KNaSO4 (space group P3m1); HSE06; calculated band gap 7.08 eV